First-principles data

Formula & Space group & Case & Method & Result \\
\hline
BLaNPt & P4/nmm, no. 129 & yttrium on the lanthanum site (YLa), substituted fraction x = 1/8 & r2SCAN & a 3.821 Å; lattice constant c 7.833 Å; mean dopant–neighbour distance over the 5 closest atoms 2.561 Å; change in average atomic volume -1.200 % \\
Al$_4$Mo & Cm, no. 8 & zinc on the aluminum site (ZnAl) (site 1 of 7), substituted fraction x = 1/24 & r2SCAN & a 5.247 Å; lattice parameter b 17.68 Å; lattice constant c 5.185 Å; mean dopant–neighbour distance over the 13 closest atoms 2.895 Å; change in average atomic volume -0.048 % \\
PRuTa & Pnma, no. 62 & - & r2SCAN & a 6.298 Å; lattice parameter b 3.712 Å; lattice constant c 7.163 Å \\
Mg$_2$ScZn$_9$ & C2/m, no. 12 & - & r2SCAN & a 8.903 Å; lattice parameter b 5.140 Å; lattice constant c 8.789 Å \\